First-principles data

With HSE06, we obtain for a neutral Ge-on-Sn antisite (next to 1 Ge and 3 Sn) in Sn3Ge7Si2 (P3m1) (36-atom cell) (remark: doubtful) an electronic density of states near the Fermi level (within about 0.4 eV) of 0.066 states/eV per atom. Calculations on the (110) surface of Ti2Ru3Al (P4/mmm) (8.6 Å film) with N12 yield a specific surface energy of 2.69 J/m^2. Calculations on the (11-20) surface of Ni2Ga2Al (P-3m1) (6.0 Å film) with LDA (remark: doubtful: it includes the strain energy of another functional's geometry) yield a specific surface energy of 1.73 J/m^2. With HSE06, we obtain for V_S× in GeLi2MgS4 (I-4) (supercell of 32 atoms) a mean outward displacement of first-shell atoms from the defect site of 0.069 Å and a greatest distance moved by any host atom of 0.593 Å. With rVV10, we obtain for a (11-20) slab of BiGeNaTe3 (P3m1) (10.8 Å thick film) (remark: doubtful: it includes the strain energy of another functional's geometry) a specific surface energy of 0.51 J/m^2. Calculations on a nanosheet of In6S3Se2Te (Cm) (1-layer slab) with r²SCAN+D3(BJ) (remark: doubtful) yield an E_vac − E_CBM of 4.30 eV. Calculations on the (10-10) surface of Mg3RhPt2 (P-3m1) (7.6 Å film) with r2SCAN yield a specific surface energy of 1.87 J/m^2. Calculations on Al_In× (site 2 of 2) in In3AlSb4 (indium aluminum antimonide) (Amm2) (supercell size: 32 atoms, reference: pure elements) with HSE06 (remark: doubtful: it includes the strain energy of another functional's geometry) yield a ΔEf of -0.06 eV. Calculations on a nanosheet of Li2PdI6 (lithium palladium iodide) (P-31m) (2-layer) with HSE06+D3 yield an E_vac − E_CBM of 5.19 eV. With mBEEF, we obtain for a (110) slab of Ti2TaSn intermetallic (P4/mmm) (9.6 Å thick film) a WF of 4.55 eV. With SOGGA11, we obtain for Sc2NbPt9 intermetallic (P4/mmm) an electronic density of states near the Fermi level (within about 0.4 eV) of 0.402 states/eV per atom. Calculations on a (11-20)-oriented slab of SrPtAs (strontium platinum arsenide) (thickness t ≈ 11 Å (ordered-cell indices), Ca substitution at the outermost Sr sites) with MS1 yield a theoretical band gap of 0.00 eV. With SOGGA11, we obtain for LaMnF5 (lanthanum manganese fluoride) (C2/c) (remark: not the ground state) a theoretical maximum bandgap in the neighbourhood of the Fermi energy of 2.458 eV and a theoretical energy gap between occupied and unoccupied states of 2.458 eV. With HSE06, we obtain for La3Y2ScO9 (lanthanum yttrium scandium oxide) (Cm) a theoretical maximum bandgap in the neighbourhood of the Fermi energy of 5.281 eV and a theoretical energy gap between occupied and unoccupied states of 5.281 eV. With HSE06, we obtain for a (11-20) slab of SrYAu2Zn2 intermetallic (P-3m1) (6.8 Å thick film) a theoretical band gap of 0.00 eV. With PET-OMat-S (machine-learned potential), we obtain for Rh3Co7 intermetallic (P-6m2) a G_VRH of 104.2 GPa, a Young's modulus E in the Hill approximation of 262.5 GPa, an elastic modulus C11 of 334.6 GPa, an elastic modulus C12 of 116.3 GPa, an elastic modulus C13 of 95.23 GPa and an elastic modulus C33 of 355.2 GPa. With HSE06, we obtain for Ir8Al7Co intermetallic (Fd-3m) (dopants on mutually distant sites) an electronic density of states near the Fermi level (within about 0.4 eV) of 0.091 states/eV per atom, a spin polarisation in the vicinity of the Fermi level of 7.45 %, a total spin moment ms of the cell of 5.495 μB and a maximum local spin moment of 2.387 μB. Calculations on a (010) slab of BaZnO2 (barium zinc oxide) (Pna2_1) (3.7 Å thick film) with PBEsol+D3(BJ) yield a valence band maximum below the vacuum level of 3.06 eV. Calculations on Y6CoBr10 (yttrium cobalt bromide) (P-1) with PET-OMat-S (machine-learned potential) yield a cell volume per atom of 32.9 A^3/atom. With PBEsol, we obtain for BaLa3 intermetallic (P4/mmm) a formation energy from the elements of 0.07 eV atom⁻¹. Calculations on a (10-10) slab of In3Se (indium selenide) (R-3m) (4.5 Å thick film) with r²SCAN+D3(BJ) yield an electronic density of states near the Fermi level (within about 0.2 eV) of 0.249 states/eV per atom. Calculations on a (10-11) slab of Pt3Ag2 intermetallic (R-3m) (9.6 Å thick film) with EAM (force field) yield a specific surface energy of 1.84 J/m^2. With HSE06, we obtain for v_V× in VHfNbC3 (vanadium hafnium niobium carbide) (P3m1) (supercell of 24 atoms) (remark: doubtful: the average over energy may be far from the value at the Fermi level itself, and can even change the other way) an electronic density of states near the Fermi level (within about 0.4 eV) of 0.221 states/eV per atom. Calculations on V_Cu× (site 1 of 3) in Ag4Cu3 intermetallic (R3m) (supercell of 28 atoms) with PBEsol yield an electronic density of states near the Fermi level (within about 0.4 eV) of 0.279 states/eV per atom. With PBEsol, we obtain for Y_Ba in Ba4LiO12Sb3 (Im-3m) (substitution level 1/8) a substitutional energy of -0.08 eV. With r2SCAN, we obtain for Cu_Zn (next to 4 Co and 8 Zn) in MnCoZn2 intermetallic (P4mm) (substitution level 1/16) a substitutional energy of 0.11 eV. Calculations on N_i× in H3Li3N2 (Pm) (supercell size: 32 atoms, reference: pure elements) with PBEsol yield a ΔEf of 1.78 eV. Calculations on Co_Au× in ZrCo4Au intermetallic (F-43m) (supercell size: 24 atoms, reference: pure elements) with r2SCAN yield a ΔEf of 0.53 eV. With r2SCAN, we obtain for a (110)-oriented slab of MgZr2Pt intermetallic (about 12 Å thick, with indium in place of the outermost magnesium) an electronic density of states near the Fermi level (within about 0.2 eV) of 0.654 states/eV per atom. Calculations on C_N in Ba4BrFN2 (R-3m) (substitution level 1/8) with HISS yield a theoretical maximum bandgap in the neighbourhood of the Fermi energy of 1.536 eV, a theoretical energy gap between occupied and unoccupied states of 1.536 eV, a total spin moment ms of the cell of 1 μB and a maximum local spin moment of 0.702 μB. Calculations on Co_Fe× in FeCoHfSi2 (iron cobalt hafnium silicide) (I-4m2) (supercell of 25 atoms) with PBEsol yield an electronic density of states near the Fermi level (within about 0.4 eV) of 0.548 states/eV per atom. Calculations on V_Se× (site 3 of 4) in a sheet of Nb3ReSe8 (niobium rhenium selenide) (supercell of 36 atoms) with HSE06 yield an electronic density of states near the Fermi level (within about 0.4 eV) of 0.130 states/eV per atom, a total spin moment ms of the cell of 0.000 μB and a maximum local spin moment of 0.416 μB.